r²SCAN+rVV10 on rescaled rev-vdW-DF2 geometries gives outward diffusion of B at the ferromagnetic Co(0001) surface (2.1 B nm⁻², initial state: lowest-energy site 2.15–4.3 Å deep, final state: lowest-energy site ≤ 2.15 Å deep) (remark: not checked against measurements; a lower route may have been missed) an overall ΔE‡ (no ZPE correction) of 1.84 eV.
transition-state theory on rev-vdW-DF2//r²SCAN+rVV10 gives MoO2Br2 adsorbed on a full inhibitor layer of acetylacetone (enol) (bound by Hacac + OH* → C5H7O2* + H2O; 3.6 per nm²), less one molecule per cell, on a-Al₂O₃ with a surface OH coverage of 7.2 per nm² (1.11 nm² surface unit cell) (remark: not checked against measurements; one patch of a glass that a learned potential made; the slab has a lower form; with estimated vibrations) an Arrhenius E_des for intact molecular desorption at 400 °C of 0.76 eV, a 250 °C rate constant for desorption as the intact molecule, as log10(k/s⁻¹) of 10.6 and a 400 °C rate constant for desorption as the intact molecule, as log10(k/s⁻¹) of 12.3.
r²SCAN ΔSCF on HSE06 geometries gives an In atom (bonded to 4 O at 2.09 to 2.36 Å and 1 In at 2.99 Å; 1.9 Å from the defect's centre; 3.5 Å into the amorphous InGa3Zn2O8 from the interface) at an O vacancy (charge 0; 4.1 Å into the amorphous InGa3Zn2O8 from the interface) in a stack of amorphous HfO₂/amorphous InGa₃Zn₂O₈ heterostructure (remark: atoms' shifts narrowly missed their lab check; one small model of the interface; includes a wider rearrangement of the stack) an In 3d core-level shift relative to the same atom in the defect-free structure of -0.35 eV.
B3LYP-D4/C-PCM predicts that the third transition state in the aqueous cleavage of the Al-O bond of Al(OH)2(H2O)-OSi(OH)3 (a cluster model of a silicate of Al) by H2O2 (keeping its O-O bond) (3 further explicit waters, etchant at 1 mol/L, a path on which the metal first binds the new group; at this point: H transfer) has an Al(central)–O(leaving) bond length of 1.864 Å and an imaginary frequency (absolute value) of 561 cm⁻¹.
r²SCAN on HSE06 geometries predicts that a vacancy–vacancy defect pair (v_{O}–v_{Hf}) in monoclinic hafnium(IV) oxide (space group P2₁/c, #14) (charge -1, spin 1/2, on the O site with 3 Hf at a mean 2.08 Å, about C1 symmetry, nucleus: O with 4 Hf at 2.14 to 2.26 Å, 2.74 Å from the atom with the most spin) (remark: this charge is never the stable one) has a ¹⁷O quadrupole coupling constant of -0.79 MHz and a Voronoi spin population of the atom of 0.020 electrons.
r²SCAN gives interstitial Cu in TaB2 (space group P6/mmm) (remark: not checked against measurements; the ideal crystal is unstable in this method; it pushes an atom of B off its site) an E_sol(Cu) vs. bulk Cu of 5.84 eV.
B3LYP-D4/C-PCM predicts that the third intermediate in the aqueous cleavage of the Si-O bond of SiF3-OGe(OH)3 (a cluster model of SiGe's oxide) by acid hydrolysis with H3O⁺ (3 further explicit waters, etchant at 1 mol/L, associative path; at this point: adduct) has a Si(central)–O(leaving) bond length of 1.837 Å.
r²SCAN+rVV10//rev-vdW-DF2 predicts that CH₃CH(CH₃)OH* → CH₃C(CH₃)OH* + H* on Mo(110) (remark: the same calculation in rev-vdW-DF2 missed its lab check) has a transition-state energy relative to the adsorbed reactant of 0.92 eV and a transition-state energy relative to the gas-phase reactant of -0.27 eV.
LAK on r²SCAN geometries gives a Ga atom (bonded to 4 O; 3.78 Å from the defect) at interstitial H (charge +1; as a hydroxyl; nearest metals In at 2.6 Å, In at 2.7 Å, In at 2.7 Å, Zn at 2.9 Å and Ga at 3.0 Å) in amorphous mixed oxide of indium, gallium and zinc in the atomic proportions 3:1:2 (remark: such values missed their lab check; a learned potential made the glass; the structure isn't a minimum in HSE06) a nuclear quadrupole coupling constant C_Q of ⁷¹Ga of 21.2 MHz.
r²SCAN+rVV10 gives single Ti atom on freestanding pristine monolayer 1H-MoSe₂ (adsorption site, 81-atom periodic sheet) a highest occupied eigenvalue aligned to the electrostatic vacuum potential on the atom's side of -3.93 eV and a lowest unoccupied level relative to vacuum on the atom side of -3.65 eV.
PBE0-D3(BJ)//ωB97X-D3(BJ) predicts that the homogeneous gas reaction in which Ru(CH₂CHCHCH₂)(CO)₂ oxidatively adds NH₃ to afford RuH(CH₂CHCHCH₂)(NH₂)(CO)₂ (remark: the same calculation in ωB97M-V missed its lab check on activation energies; part of the path wasn't followed, so the barrier may be higher) has a Δ‡H at 298 K (singlet PES, referenced to separated reactants) of 93.9 kJ/mol.
LAK on r²SCAN geometries predicts that an O atom (bonded to 1 In and 3 Zn; 3.96 Å from the defect) at interstitial H (charge -1; as H on metal; nearest metals Zn at 1.6 Å, Zn at 1.9 Å, In at 2.7 Å, Zn at 2.9 Å and Zn at 2.9 Å) in amorphous indium-zinc oxide (1:3 In:Zn) (remark: such values missed their lab check; a learned potential made the glass; usually not the lowest form at this charge; includes a lasting rearrangement of the glass) has a C_Q(¹⁷O) of -0.79 MHz.